Simulation summary

Formula  Symmetry  Case  Theory  Remark  Result
barium lead ruthenium oxide (BaPbRu<sub>2</sub>O<sub>6</sub>)  P3m1  -  r2SCAN  doubtful: the cell and its end members may not have kept one structure  ΔE<sub>mix</sub> vs. P63mc BaRuO<sub>3</sub> and P63mc PbRuO<sub>3</sub> 8.306 meV/atom
MgH<sub>2</sub>OCl<sub>2</sub>(0 0 1) surface  Pnma  16.9 Å thick film  HSE12  -  theoretical band gap 3.7 eV
intermetallic Ba<sub>2</sub>Rh(10-10) surface  P-3m1  15.4 Å thick film  r2SCAN  -  work function Φ 1.8 eV
intermetallic Pt<sub>3</sub>Sn<sub>2</sub>  Cmcm  neutral H interstitial defect (H<sub>i</sub>), supercell size: 30 atoms  r2SCAN  -  greatest distance moved by any host atom 0.207 angstrom